Computed values

According to SevenNet-0 (machine-learned potential), ZrSi<sub>2</sub>C<sub>3</sub> in P3m1 has an elastic stiffness coefficient c<sub>44</sub> of 24.42 GPa, a ν<sub>VRH</sub> of 0.367, a longitudinal wave speed c<sub>L</sub> in a polycrystal of 8.070 km s⁻¹, a transverse wave speed c<sub>T</sub> in a polycrystalline solid of 3.700 km s⁻¹ and a Debye temperature (elastic) of 537.3 K.

According to r²SCAN, CaCr2F10 in C2 has a total magnetic moment per atom of 0.00 μB/atom.

At the PBE level, B<sub>4</sub>P<sub>2</sub>AsSb in R3m shows an elastic stiffness coefficient c<sub>13</sub> of 38.25 GPa, an elastic stiffness coefficient c<sub>33</sub> of 334.1 GPa, an elastic stiffness coefficient c<sub>44</sub> of 109.4 GPa, a ν<sub>VRH</sub> of 0.149, a Vickers hardness predicted by an empirical model of 18.31 GPa and a longitudinal wave speed c<sub>L</sub> in a polycrystal of 8.079 km s⁻¹.

At the PBE+D3(BJ) level, WNbS<sub>3</sub>Te in P3m1 ((0001) plane strained biaxially by +2.4%, remaining dimensions unchanged) shows a density of states N(E) averaged over approximately E<sub>F</sub> ± 0.2 eV of 0.814 states/eV per atom, an E(ε) − E(0) of 4.920 meV per atom and an average in-plane stress (σ<sub>xx</sub> + σ<sub>yy</sub>)/2 (tensile > 0) of 1.581 GPa.

According to LDA, an isolated sheet of copper monoiodide (CuI) has a theoretical energy band gap of 2.04 eV.

At the PBE level, BaAl<sub>2</sub>HfO<sub>6</sub> in P4/mmm shows an electron effective mass of 0.56 m_0.

At the PBE level, ErGa₂Ni₃ in P-62m shows a unit-cell edge length a of 8.734 angstrom and a lattice parameter c of 4.064 angstrom.

In experiments on KH2N (P21/m), the formation enthalpy is -118 kJ/mol (298 K). At the PBE+D3(BJ) level, KH<sub>2</sub>N in P4<sub>2</sub>/ncm shows a ΔH<sub>f</sub> of -0.42 eV atom⁻¹.

At the PBE level, CsReSe4 in I41/amd shows an atomic volume of 40.9 A^3/atom.

Experimentally, In0.5Ga0.5P (alloy, F-43m) has a band gap of 1.85 eV (direct). At the HSE06@PBE level, ordered In<sub>0.5</sub>Ga<sub>0.5</sub>P in P3m1 shows a theoretical minimum vertical band gap of 1.281 eV.

At the LDA level, TaNbP2 in Imm2 (+1% biaxial strain in the (010) plane) shows a unit-cell edge length a of 3.327 angstrom, a unit cell dimension b of 3.279 angstrom, a lattice parameter c of 11.36 angstrom, a ρ of 8.998 g cm⁻³, an avg. NN distance r<sub>NN</sub> of 2.515 angstrom and a minimum first-shell distance around Nb of 2.519 angstrom.

At the r²SCAN level, oP10-iron tetraboride shows a ΔH<sub>f</sub> of -0.09 eV atom⁻¹.

According to optB88-vdW, Mn<sub>3</sub>Co<sub>2</sub>IrGe<sub>6</sub> in Cmmm has a density of states N(E) averaged over approximately E<sub>F</sub> ± 0.4 eV of 0.626 states/eV per atom, a spin polarization around the Fermi energy of 3.59 % and a largest single-site spin moment (m<sub>max</sub>) of 1.904 μB.

According to PET-OMAD-S (machine-learned potential), ordered Ba<sub>0.5</sub>Sr<sub>0.5</sub>Bi<sub>3</sub> in P4/mmm ([100] axis strained uniaxially by -2%) has an atomic volume of 31.5 A^3/atom.

According to PET-MAD-S 1.6 (machine-learned potential), Mg<sub>2</sub>AsI in R3m has an atomic volume of 32.0 A^3/atom.

According to PET-OMat-S (machine-learned potential), VNiSi in P-62m (remark: not the ground state) has an atomic volume of 12.3 A^3/atom.